DFT results

fluorinated monoclinic HfO2(-111), with 18.3 F per nm², C atom (bonded to 3 H and C; one of 2 alike) of intact adsorbed iPrOH, coverage 0.76 per nm² | r²SCAN ΔSCF on r²SCAN+rVV10 geometries (remark: its lab check passed, but had no case like this; the surface is metastable, as it has a lower form; a bond of the surface opens) | EB(C 1s) (adsorbate-free surface E_vac = 0, calibrated to one experimental line): 291.04 eV